Simulation summary

1. tetragonal YSi2NbO8 (I-4m2, #119): PBEsol density 4.598 g/cm^3, average distance from each atom to its closest neighbor 1.722 Å, unit-cell parameter a 6.669 Å, lattice constant c 5.943 Å, mean distance d_avg of the 8 nearest atoms from the Y site 2.277 Å
2. orthorhombic ordered Si0.5Ge0.5 (Pmm2, #25), (001) biaxial strain, ε = +1.5%: Tersoff (force field) mean atomic volume 22 Å^3/atom